First-principles data

Crystal, Symmetry, Functional, Remark, "Energy of mixing ΔE_mix (reference states: InAl2 and PbAl2, both in space group P-3m1) [meV per atom]"
trigonal Al8Pb3In, P-3m1, DFT-LDA, doubtful: the cell and its end members may not have kept one structure, 6.803